First-principles data

Q: What does transition-state theory on RPBE//r2SCAN+rVV10 give for the etch step (*N)2(*NH)Si(NH2) + SF4(g) → (*N)2(*NH)SiF + SF3(NH2)(g) (SF4 replacing NH2) on β-Si3N4(0001) terminated with 6.0 NH2/nm² and 6.0 NH/nm² (surface unit cell of 1.50 nm²) (remark: r2SCAN+rVV10 missed its lab check on barriers)?
A: The log10 of the rate of crossing the barrier in s⁻¹ (from the gas at 1 Torr, per free site, 25 °C) is -30.1, the log10 of the rate of crossing the barrier in s⁻¹ (from the gas at 1 Torr, per free site, 250 °C) is -17.3 and the log10 of the rate of crossing the barrier in s⁻¹ (from the gas at 1 Torr, per free site, 600 °C) is -10.3.

Task: estimate the transition-state theory on rev-vdW-DF2//r2SCAN+rVV10 result for the etch step (*CH2)2(*O)SiF + H(g) → (*CH2)(*O)SiF• + *CH3 (H• breaking the Si-C back bond, from the C side; CH2 in place of two of the site's O neighbours) on hydroxylated (101) surface of α-cristobalite SiO2 with 4.9 single silanol groups nm⁻² (surface unit cell of 1.63 nm²) (remark: r2SCAN+rVV10 missed its lab check on barriers; semilocal DFT tends to lower or remove radicals' barriers).
Answer: log10 of the rate of crossing the barrier in s⁻¹ (from the gas at 1 Torr, per free site, 25 °C) -12.2, log10 of the rate of crossing the barrier in s⁻¹ (from the gas at 1 Torr, per free site, 250 °C) -4.8 and log10 of the rate of crossing the barrier in s⁻¹ (from the gas at 1 Torr, per free site, 600 °C) -0.8